Computed values

L12 Pt3In (space group Pm-3m) was studied in r2SCAN, where its density of electronic states g(E) within roughly 0.2 eV on either side of the Fermi level equals 0.716 states/eV per atom, its average Fermi velocity equals 4.152 10⁵ m/s, its direction-averaged ω_p equals 4.999 eV and its directionally averaged resistivity–mean free path product equals 9.634 10⁻¹⁶ Ω m².
Ga3N2P (space group P3m1) was studied in PBEsol, where its density of electronic states g(E) within roughly 0.2 eV on either side of the Fermi level equals 0.067 states/eV per atom, its directionally averaged resistivity–mean free path product equals 66.51 10⁻¹⁶ Ω m² and its basal-plane resistivity scaling figure of merit (ρ_0λ) equals 54.60 10⁻¹⁶ Ω m².
tetragonal NaZnGe (space group No. 129) (in the NaAlGe lattice) was studied in WC, where its density of electronic states g(E) within roughly 0.2 eV on either side of the Fermi level equals 0.391 states/eV per atom.
Within PBE, trigonal Ga3Ni2 (space group No. 164) is found to have a density of electronic states g(E) within roughly 0.2 eV on either side of the Fermi level of 0.294 states/eV per atom.
WC-type MoP was studied in PBEsol, where its density of electronic states g(E) within roughly 0.2 eV on either side of the Fermi level equals 0.383 states/eV per atom, its average Fermi velocity equals 6.318 10⁵ m/s, its direction-averaged ω_p equals 5.547 eV, its in-plane Drude plasma frequency equals 5.249 eV, its c-axis Drude plasma frequency equals 6.098 eV and its directionally averaged resistivity–mean free path product equals 11.07 10⁻¹⁶ Ω m².
Within PW91, tetragonal NbCo2Al (space group No. 123) is found to have a density of electronic states g(E) within roughly 0.2 eV on either side of the Fermi level of 0.713 states/eV per atom and an average Fermi velocity of 3.891 10⁵ m/s.
Within RPBE, ε-HfH2 (space group I4/mmm) (-1.6% biaxial strain in the (001) plane) is found to have a density of electronic states g(E) within roughly 0.2 eV on either side of the Fermi level of 0.242 states/eV per atom, an average Fermi velocity of 3.799 10⁵ m/s, a strain energy per atom of 3.038 meV atom⁻¹ and an average in-plane stress (tensile positive) of -2.227 GPa.
tetragonal NbZrTi2N4 (space group No. 123) was studied in PBE, where its density of electronic states g(E) within roughly 0.2 eV on either side of the Fermi level equals 0.408 states/eV per atom.
Within PBE, hcp Cd (space group P63/mmc) (+1.6% uniaxial strain along [0001]) is found to have a density of electronic states g(E) within roughly 0.2 eV on either side of the Fermi level of 0.247 states/eV per atom, an average Fermi velocity of 13.50 10⁵ m/s, a direction-averaged ω_p of 7.742 eV, an in-plane Drude plasma frequency of 7.705 eV, a c-axis Drude plasma frequency of 7.816 eV and a directionally averaged resistivity–mean free path product of 12.28 10⁻¹⁶ Ω m².
hexagonal Ni3O (space group No. 182) was studied in PBEsol, where its density of electronic states g(E) within roughly 0.2 eV on either side of the Fermi level equals 1.387 states/eV per atom, its spin polarization P close to the Fermi level equals 4.21 % and its highest spin magnetic moment among all atomic sites equals 0.281 μB.
tetragonal TiIrNiAl (space group No. 99) was studied in PBE, where its density of electronic states g(E) within roughly 0.2 eV on either side of the Fermi level equals 0.841 states/eV per atom and its average Fermi velocity equals 3.273 10⁵ m/s.
Within PBEsol, hexagonal Au2AgSn (space group No. 187) is found to have a density of electronic states g(E) within roughly 0.2 eV on either side of the Fermi level of 0.501 states/eV per atom, an average Fermi velocity of 7.688 10⁵ m/s, a C11 of 88.56 GPa, a C12 of 102.0 GPa, a C13 of 87.75 GPa and a C33 of 152.6 GPa.